Q: What does HSE06 on r2SCAN geometries give for an O atom (bonded to 2 In and 1 Zn at 2.01 to 2.14 Å) in In-Ga-Zn oxide (amorphous, 2:1:1 metal atomic ratio) (quenched structure 6, no defects) (remark: such values missed their lab check; a learned potential made the glass)?
A: The ¹⁷O C_Q is -3.76 MHz.

Task: estimate the LAK on r2SCAN geometries result for an O atom (bonded to 2 In and 2 Zn at 1.98 to 2.20 Å) in amorphous InGaZnO4 of low density (5.53 g/cm³) (defect-free, quenched sample 7) (remark: such values missed their lab check; a learned potential made the glass).
Answer: ¹⁷O C_Q 1.17 MHz

Task: estimate the HSE06 on r2SCAN geometries result for an O atom (bonded to 3 Zn; 3.06 Å from the defect) at an O vacancy holding one H (charge +1; as H on metal; the missing O was bonded to 1 Ga and 3 Zn; nearest metals Zn at 1.7 Å, Zn at 1.9 Å, Zn at 2.2 Å, Ga at 2.9 Å and Zn at 2.9 Å) in In-Ga-Zn oxide (amorphous, 1:3:6 metal atomic ratio) (remark: such values missed their lab check; a learned potential made the glass).
Answer: ¹⁷O C_Q 4.93 MHz

Q: What does DFT-r2SCAN give for an O atom (bonded to 3 In; 3.02 Å from the defect) at an O vacancy holding two H (charge 0; as two H on metals; the missing O was bonded to 1 In, 1 Ga and 1 Zn; nearest metals Zn at 1.9 Å, Ga at 1.9 Å, In at 2.3 Å, Zn at 3.4 Å and Zn at 3.5 Å) in In-Ga-Zn oxide (amorphous, 5:1:6 metal atomic ratio) (remark: such values missed their lab check; a learned potential made the glass)?
A: The ¹⁷O C_Q is 3.39 MHz and the η_Q is 0.85.